Calculated properties

crystal	case	functional	remark	Arrhenius activation energy of molecular desorption (250 °C) [eV]	log10 of the rate constant of molecular desorption in s⁻¹ (150 °C)	log10 of the rate constant of molecular desorption in s⁻¹ (250 °C)	log10 of the rate constant of molecular desorption in s⁻¹ (350 °C)	log10 of the rate constant of molecular desorption in s⁻¹ (450 °C)
amorphous SiO$_{2}$ surface with an OH density of 4.1 nm⁻²	Si3H8 adsorbed, slab cell with a surface area of 1.45 nm²	transition-state theory on optB88-vdW//r2SCAN+rVV10	not checked against measurements; one patch of a glass that a learned potential made; the slab has a lower form	0.78	7.8	9.6	10.8	11.6